| crystal | space group | system | method | remark | result |
|---|---|---|---|---|---|
| Ti2NbMo5 | I4/mmm | neutral Mo-on-Nb antisite, 32-atom cell, from the pure elements | PET-OMat-S (machine-learned potential) | - | defect formation enthalpy ΔH_f -0.16 eV |
| Ga7Au2Ca3 | C2/m | neutral Ga_Au, 36 atoms per supercell | DFT (PBEsol) | - | electronic DOS in a window of about ±0.4 eV centered on the Fermi energy 0.340 states/eV per atom |
| ordered In0.75Ga0.25P | Pm-3m | - | optB88-vdW | doubtful: the cell and its end members may not have kept one structure | mixing enthalpy with respect to Fm-3m InP and Fm-3m GaP 28.04 meV/atom |
| Cd5HgSe6 | R3 | Bi substituting for Se (site 3 of 4), 1 in 12 | r²SCAN+D3(BJ) | - | substitution energy 2.80 eV |
| InAg2 | Pnma | (010)-oriented surface, 8.4 Å thick layer | HISS | - | calculated energy band gap 0.00 eV |
| CuCs5O2Te | P4/mmm | Zn_Cu, 1 of 4 replaced | DFT (r2SCAN) | doubtful: the moment doesn't fit the electron count, so bands are partly filled on this k-mesh | net spin magnetic moment per cell 0.750 μB; maximum spin magnetic moment on a single atom 0.010 μB |
| NiPdCo3 | Cmcm | (001)-oriented surface, 4.0 Å thick layer | SevenNet-0 (machine-learned potential) | - | γ_surf 1.63 J m-2 |
| HgCd2O3 | R-3m | Au_Cd, 1 of 8 replaced | SevenNet-0 (machine-learned potential) | - | substitution energy 2.32 eV |
| AlIn4P2Sb3 | Imm2 | - | HISS+SOC | - | calculated energy band gap 0.80 eV |
| VNbAs2Te2 | C2/c | - | DFT (PBEsol) | - | net spin moment 0.20 μB per atom |
| Cd7Se5Te2 | I-4m2 | neutral V_Se (site 2 of 3), 28 atoms per supercell | PBEsol0 | doubtful: the cell's symmetry or starting geometry may have kept it from a lower structure | calculated maximum bandgap in the neighbourhood of the Fermi energy 1.759 eV; calculated highest occupied to lowest unoccupied eigenvalue gap 1.759 eV |
| MgPtAgGa | F-43m | Li substituting for Mg, 1 in 8 | DFT (PBEsol) | - | electronic DOS in a window of about ±0.4 eV centered on the Fermi energy 0.316 states/eV per atom |
| Al6Y | P4/nbm | - | DFT (r2SCAN) | - | electronic DOS in a window of about ±0.4 eV centered on the Fermi energy 0.266 states/eV per atom |
| Al2InTlRh8Sc4 | I4/mmm | - | DFT (r2SCAN) | - | heat of formation -0.98 eV per atom |
| Ti2NiPtAl10 | I4/mmm | - | MS-PBEl | doubtful: it includes the strain energy of another functional's geometry | heat of formation -0.48 eV per atom |
| Sn3BiLa2O6Br3 | Cm | - | MACE-MPA-0 (machine-learned potential) | - | Voigt–Reuss–Hill shear modulus 25.62 GPa; Hill-averaged Young's modulus 65.12 GPa; highest phonon frequency at q = 0 for the cell used in the calculation 481.8 cm-1; mixing enthalpy with respect to Fmm2 LaSnO2Br and Fmm2 BiSnO2Br 0.224 meV/atom; polycrystalline Poisson's ratio ν (Hill average) 0.271; v_L (polycrystal) 3.592 km s⁻¹ |
| In8Au4TiZr3 | I4/mmm | - | vdW-DF2 | doubtful: it includes the strain energy of another functional's geometry | mixing enthalpy with respect to P4/mmm TiAuIn2 and P4/mmm ZrAuIn2 2.525 meV/atom |
| Sn3FeLa | I4mm | (100)-oriented surface, 4.7 Å thick layer | hybrid DFT (HSE06) | - | vacuum work function 3.83 eV |
| Ni8Pt2Fe | C2/m | (100)-oriented surface, 6.2 Å thick layer | hybrid DFT (HSE06) | - | calculated energy band gap 0.00 eV |
| Rh5Cu2 | Immm | - | hybrid DFT (HSE06) | - | calculated energy band gap 0.00 eV |
| SnNbS2Se2 | P-3m1 | Bi_Sn, 1 of 4 replaced | r²SCAN+D3(BJ) | - | substitution energy 1.48 eV |
| ordered HfS0.5Se1.5 | - | Te_Se (site 1 of 3) in a sheet, 1 of 18 replaced | hybrid DFT (HSE06) | - | CBM depth below vacuum 4.84 eV |
| SnInY | P3m1 | (11-20)-oriented surface, 9.1 Å thick layer | TASK | - | vacuum work function 3.30 eV |
| Ni4CoSi10 | I4/m | - | OFR2 | - | electronic DOS in a window of about ±0.4 eV centered on the Fermi energy 0.217 states/eV per atom |